{"compound": "SnMoS₄", "space_group": "Cm", "method": "r2SCAN+rVV10", "mean atomic volume [Å^3/atom]": 20.5}
{"compound": "Sc8CoIr", "space_group": "P-1", "method": "DFT (PBEsol)", "longitudinal sound velocity vl (polycrystalline) [km/s]": 4.600, "aggregate shear-wave velocity VS [km/s]": 2.356, "elastic Debye temperature θD [K]": 287.5}
{"compound": "Sc₂Te₂Se", "space_group": "Cc", "method": "hybrid DFT (HSE06)", "ΔE_mix vs. R3̄c Sc₂Se₃ and R3̄c Sc₂Te₃ [meV atom⁻¹]": 27.37}
{"compound": "CuCd2GaTe4", "space_group": "I-42m", "method": "optB88-vdW", "calculated energy band gap [eV]": 0.27}